Calculated properties

The reaction Ge-S + HBr → Ge-Br + H-S of one molecule with one Ge-S bond in amorphous GeS2 (at one 2.27 Å bond picked as typical, with the attacked Ge bonded to 4 S, and the leaving S to 2 Ge at an angle of 82° to the bond) was studied in r2SCAN on r2SCAN+rVV10 geometries (remark: the same calculation in r2SCAN+rVV10 missed its lab check on reaction energies; a learned potential made the glass), where its ΔrE relative to the infinitely separated molecule and glass, negative if exoergic equals 0.13 eV. Within r2SCAN+rVV10, the reaction Ge-Ge + H2O → Ge-OH + H-Ge of one molecule with one Ge-Ge bond in GeSe glass (at one representative 2.5 Å bond, attacked Ge coordinated to 2 Se and 2 Ge, leaving Ge coordinated to 2 Se and 2 Ge at 92°, 99° and 144° to that bond) (remark: this method missed its lab check on reaction energies; a learned potential made the glass) is found to have a ΔrE relative to the infinitely separated molecule and glass, negative if exoergic of 0.67 eV. Within optB88-vdW//rev-vdW-DF2, the cleavage of one Al–F bond in adsorbed Al(CH3CH(CH2)CH3)F2 to give adsorbed Al(CH3CH(CH2)CH3)F and F on Al-terminated NiAl(100) (remark: this method puts whole depositions too far uphill) is found to have a ΔE_rxn (species adsorbed separately) of 0.11 eV. The etch step (*O)2SiF(OH) + HF(g) + NH3(g) → (*O)2SiF2 + H2O(g) + NH3(g) (HF replacing OH, with NH3 as the proton's relay) on amorphous SiO2 with 4.1 OH per nm² (at a site where one Si atom starts bonded to F at 1.59, O at 1.59, O at 1.61, O at 1.63 Å, 1.45 nm² cell) was studied in r2SCAN+rVV10 (remark: not checked against measurements; one patch of a glass that a learned potential made; one site of one small amorphous model; the reference surface relaxed to a lower form; the surface is metastable, as it has a lower form), where its reaction energy ΔE = E(separated products) − E(separated reactants) equals -0.29 eV. the reaction NH3* → NH2* + H* on Rh(211) precovered with 1.7 acac per nm² (1.78 nm² cell, acac: acetylacetonate) was studied in r2SCAN+rVV10//rev-vdW-DF2 (remark: not checked against measurements; the slab's lower magnetic state isn't used), where its ΔE_rxn (species adsorbed separately) equals -0.20 eV. Within optB88-vdW//rev-vdW-DF2, the reaction Si3H8* + Br* → SiH3SiH2SiH2* + HBr* on Si-terminated NbSi2(10-12) precovered with 6.5 Br per nm² (1.53 nm² cell) (remark: not checked against measurements; the surface itself rearranges; an adsorbed state may be short-lived) is found to have a ΔE_rxn (species adsorbed separately) of 0.65 eV. the reaction Hf(N(CH3)2)3(NH2)(Cp)* → Hf(N(CH3)2)3Cp(NH)* + H* on Hf/N-terminated HfN(100) was studied in r2SCAN+rVV10//rev-vdW-DF2 (remark: this method puts whole depositions too far uphill), where its ΔE_rxn (species adsorbed separately) equals -1.06 eV. Within rev-vdW-DF2, N2H4* → 2 NH2* on O-precovered Ru(10-15) (8.9 O/nm²) (supercell area of 1.35 nm²) (remark: not checked against measurements; the layer rearranges into a higher form than its reference, and a lower one may exist; the search may have missed a lower arrangement of the layer) is found to have a ΔE_rxn (species adsorbed separately) of -1.25 eV. the reaction CNH2* → NH2* + C* on Al-terminated D023-ZrAl3(110) was studied in r2SCAN+rVV10//rev-vdW-DF2 (remark: not checked against measurements), where its ΔE_rxn (species adsorbed separately) equals -1.38 eV. The reaction In-O + HF → In-F + H-O of one molecule with one In-O bond in InGaZnO4 glass (one In–O bond (2.2 Å, chosen for a low saddle-point energy), In under attack 5-fold coordinated by O, leaving O shared by 2 Zn and 2 In at 103°, 104° and 105° to the bond) was studied in rev-vdW-DF2 on r2SCAN+rVV10 geometries (remark: the same calculation in r2SCAN+rVV10 missed its lab check on reaction energies; a learned potential made the glass; other bonds change too; the search is unsure in glasses with a metal; the molecule falls apart with no barrier; includes a lasting rearrangement of the glass), where its ΔrE relative to the infinitely separated molecule and glass, negative if exoergic equals -0.82 eV. The etch step (*Si)3SiCl + Br2(g) → (*Si)2SiBrCl + *SiBr (Br2 breaking the Si-Si back bond) on Si(111) covered by 1 ML Cl (one per top Si atom) (1.15 nm² supercell) was studied in r2SCAN+rVV10 (remark: not checked against measurements; an adsorbed atom ends beneath the surface), where its reaction energy from the separated reactants to the product, at the best site found equals 2.41 eV. Within RPBE//r2SCAN+rVV10, the etch step *RuCl + *Cl → RuCl2(g) (the Ru is an adatom, and takes Cl from the terrace) on RuAl(110) with 4.0 Cl per nm² on its terrace (1.00 nm² cell) (remark: not checked against measurements; its electronic state is in doubt; r2SCAN+rVV10's magnetism here may be an artefact; the product is barely a minimum) is found to have a reaction energy excluding product desorption of 0.59 eV. Within RPBE//rev-vdW-DF2, the dissociation of adsorbed SiClF3 into adsorbed SiClF2 and adsorbed F on the Si-terminated (021) surface of ZrSi2 (c < a < b setting) (remark: not checked against measurements) is found to have a ΔE_rxn (species adsorbed separately) of -0.43 eV. The reaction SiH2(g) → SiH2* (addition to dangling bonds; one Si atom bonds to the bare site) at a bare C atom on otherwise H-terminated diamond(001)-(2×1) surface (neighbouring C capped by H, 1.01 nm² simulation cell) was studied in rev-vdW-DF2//r2SCAN+rVV10 (remark: not checked against measurements; a structure isn't fully relaxed), where its reaction energy with the separated reactants as the zero of energy, to the product equals -2.89 eV. the reaction Al(CH3CH(CH2)CH3)(dmap)* → Al(dmap)* + CH3CH(CH2)CH3* on Al/Cu-terminated θ-CuAl2(101) (dmap: 1-dimethylamino-2-propoxide) was studied in optB88-vdW//rev-vdW-DF2 (remark: this method puts whole depositions too far uphill), where its ΔE_rxn (species adsorbed separately) equals 0.24 eV. Within r2SCAN+rVV10//rev-vdW-DF2, the surface reaction cyclo[CH(O)CH2CH2CHCHCH2CH2CH](ads) → cyclo[C(O)CH2CH2CHCHCH2CH2CH](ads) + H(ads) on Pt(111) (remark: not checked against measurements) is found to have a ΔE_rxn (species adsorbed separately) of -1.00 eV. the elementary step *Si(CH3)3(OC(CH3)(CHC(CH3)(O))) → *Si(CH3)2(OC(CH3)(CHC(CH3)(O))) + *CH3 over Cu(111) was studied in optB88-vdW//rev-vdW-DF2 (remark: not checked against measurements), where its ΔE_rxn (species adsorbed separately) equals 0.75 eV. the reaction Mo(N(CH3)2)4(NH2)* → Mo(N(CH3)2)4* + NH2* on Mo/N-terminated β-Mo2N(001) was studied in RPBE//rev-vdW-DF2 (remark: this method puts whole depositions too far uphill), where its ΔE_rxn (species adsorbed separately) equals -0.05 eV. CH3* → CH2* + H* on CH3-precovered Ir(211) (8.2 CH3/nm²) (supercell area of 1.09 nm²) was studied in optB88-vdW//rev-vdW-DF2 (remark: not checked against measurements; the layer rearranges into a higher form than its reference, and a lower one may exist), where its ΔE_rxn (species adsorbed separately) equals 0.04 eV. Within RPBE//r2SCAN+rVV10, the etch step (*Ge)GeF3 → *GeF + GeF2(g) (GeF2 leaving; once the site has reacted with 2 HF) on Ge(110) with a monolayer of H (one on each outermost Ge atom) (cell area 1.36 nm²) (remark: r2SCAN+rVV10 missed its lab check on desorption; may include the relief of strain in an etched pit) is found to have a ΔE_rxn (to separated products) of -1.03 eV. Within HSE06-D3(BJ)//r2SCAN+rVV10, the ligand transfer F* + SiCl3(CH3) → Cl* + SiFCl2(CH3), which hands Cl to a top Al atom (originally bonded to 5 F) on 5-coordinate surface site on α-AlF3(01-12) (1.92 nm² supercell) (remark: not checked against measurements; the ligand ends on another atom) is found to have a reaction energy ΔE = E(separated products) − E(separated reactants) of -0.17 eV and an energy to desorb the gaseous product of 0.48 eV. the reaction TiCpCl2* → TiCpCl* + Cl* on Si/Ti-terminated Ti5Si3(0001) was studied in RPBE//rev-vdW-DF2 (remark: this method puts whole depositions too far uphill; the program warned about an electronic state; an adsorbate's ring lies on the surface, and has nearly left its metal), where its ΔE_rxn (species adsorbed separately) equals -0.51 eV. The etch step (*Sb)2(*SbH)GaCl → the surface without it + GaCl(g) (GaCl leaving; once the site has reacted with 1 HCl) on bare GaSb(110) (1.58 nm² cell) was studied in r2SCAN+rVV10 (remark: not checked against measurements), where its reaction energy including product desorption equals 2.18 eV and its energy to desorb the gaseous product equals 1.11 eV. Within optB88-vdW//rev-vdW-DF2, HCl(ads) → Cl(ads) + H(ads) on NiSi2(111) (Si termination) with 10.4 Si nm⁻² preadsorbed (supercell area of 1.15 nm²) (remark: not checked against measurements) is found to have a ΔE_rxn (species adsorbed separately) of -1.66 eV.